{"formula": "AlIn2Ir3", "sg": "P4/mmm", "case": "+3.6% biaxial strain in the (001) plane, other dimensions held", "xc": "PBEsol", "DOS within ~0.2 eV of EF [states/eV per atom]": 0.348, "total energy per atom referenced to zero strain [meV/atom]": 52.45, "average in-plane normal stress (+ tensile, − compressive) [GPa]": 13.78}
{"formula": "Zn4AuZr", "sg": "P6/mmm", "xc": "mBEEF", "DOS within ~0.2 eV of EF [states/eV per atom]": 0.383}